TiSeTe (#160) / PBE+D3(BJ) / DOS near EF (about ±0.2 eV): 0.535 states/eV per atom / average Fermi velocity: 1.929 10⁵ m/s
FeCoPdCu (#47), biaxially strained by +3% in the (001) plane / GGA-PBE / DOS near EF (about ±0.2 eV): 0.862 states/eV per atom / average Fermi velocity: 2.902 10⁵ m/s / spin polarisation of the electronic states near the Fermi level: -62.36 % / highest spin moment of any atom: 2.973 Bohr magnetons
Y₂Au₂MgSn (#156) / GGA-PBE / DOS near EF (about ±0.2 eV): 0.776 states/eV per atom
Ti₂CNb (#166), at 2 gigapascals / GGA-PBE / DOS near EF (about ±0.2 eV): 1.036 states/eV per atom / average Fermi velocity: 2.734 10⁵ m/s
Ga₃PSb₂ (#156) / DFT-LDA / DOS near EF (about ±0.2 eV): 0.045 states/eV per atom
MnFeNi₂ (#119), biaxially strained by +3.6% in the (001) plane / r²SCAN (remark: not the ground state) / DOS near EF (about ±0.2 eV): 0.406 states/eV per atom / average Fermi velocity: 4.775 10⁵ m/s / spin polarisation of the electronic states near the Fermi level: -29.24 % / highest spin moment of any atom: 3.550 Bohr magnetons
MnNiAl (P63/mmc) / r²SCAN+rVV10 / DOS near EF (about ±0.2 eV): 0.434 states/eV per atom / spin polarisation of the electronic states near the Fermi level: -7.19 % / highest spin moment of any atom: 3.646 Bohr magnetons
TaWMoRu (#216) / AM05 / DOS near EF (about ±0.2 eV): 0.751 states/eV per atom / average Fermi velocity: 4.036 10⁵ m/s
fcc Cu, at 12 gigapascals / GGA-PBEsol / DOS near EF (about ±0.2 eV): 0.284 states/eV per atom / average Fermi velocity: 11.17 10⁵ m/s / direction-averaged Drude plasma frequency: 9.387 eV / mean ρ0 × λ over crystal directions: 6.273 10⁻¹⁶ Ω m² [measured: Cu (Fm-3m) at ambient pressure: plasma energy = 9.3 eV (bulk, Drude parameter)]
Cd₂AsPTe₆ (#8), keeping the Cd₂SbPTe₆ lattice / DFT-LDA / DOS near EF (about ±0.2 eV): 0.346 states/eV per atom
alpha-Al / rev-vdW-DF2 / DOS near EF (about ±0.2 eV): 0.387 states/eV per atom / average Fermi velocity: 15.24 10⁵ m/s / G_VRH: 26.21 GPa / VRH-averaged elastic modulus E: 70.24 GPa / elastic constant C11: 103.3 GPa / elastic constant C12: 57.87 GPa [measured: shear modulus = 27 GPa (291 K), Young's modulus = 68.9 GPa (wire), C11 = 106.75 GPa (single crystal, 298 K), C12 = 61.3 GPa (fcc)]
SnSiS (#129) / GGA-PBEsol / DOS near EF (about ±0.2 eV): 0.262 states/eV per atom
ZrCrN₂ (#164) / LDA (VWN) (remark: not the ground state) / DOS near EF (about ±0.2 eV): 0.449 states/eV per atom / average Fermi velocity: 2.523 10⁵ m/s / spin polarisation of the electronic states near the Fermi level: 33.42 % / highest spin moment of any atom: 2.021 Bohr magnetons
3R-TaS₂ / AM05 / DOS near EF (about ±0.2 eV): 0.728 states/eV per atom / average Fermi velocity: 2.816 10⁵ m/s
LuCuSn (#186), (101̄0) biaxial strain, ε∥ = +1.6%, ε⊥ = 0 / r²SCAN / DOS near EF (about ±0.2 eV): 0.130 states/eV per atom / strain-induced change in total energy: 5.623 meV/atom / avg. in-plane stress (+ = tension): 3.080 GPa
TiTaNbN₃ (#44), +3.6% [010]/[100] shear strain / GGA-PBEsol / DOS near EF (about ±0.2 eV): 0.424 states/eV per atom / strain-induced change in total energy: 4.897 meV/atom / shear stress component: 4.253 GPa
sudburyite (PdSb), at 2 gigapascals / WC / DOS near EF (about ±0.2 eV): 0.453 states/eV per atom / average Fermi velocity: 7.617 10⁵ m/s
Hf3V2N5 (R-3m) / MS2 / DOS near EF (about ±0.2 eV): 0.471 states/eV per atom
rock-salt SiC (Fm-3m) / PBEsol+D3(BJ) / DOS near EF (about ±0.2 eV): 0.127 states/eV per atom / ΔE relative to the ZB phase: 594.3 meV/atom
Ba₂RuTaO₆ (#123) / GGA-PBEsol / DOS near EF (about ±0.2 eV): 0.306 states/eV per atom / spin polarisation of the electronic states near the Fermi level: -27.19 % / highest spin moment of any atom: 0.712 Bohr magnetons
Ga2SbBr (P-6m2) / rev-vdW-DF2 / DOS near EF (about ±0.2 eV): 0.221 states/eV per atom
VPtTe4 (P2/m), -2.4% uniaxial strain along [100] / DFT-LDA / DOS near EF (about ±0.2 eV): 0.695 states/eV per atom / spin polarisation of the electronic states near the Fermi level: 45.28 % / highest spin moment of any atom: 1.431 Bohr magnetons
Li₂MgIn (#225) / MS2 / DOS near EF (about ±0.2 eV): 0.301 states/eV per atom / average Fermi velocity: 10.11 10⁵ m/s
Ca3SiGe5 (R3), -2.4% biaxial strain in the (0001) plane, other dimensions held / DFT-LDA / DOS near EF (about ±0.2 eV): 0.109 states/eV per atom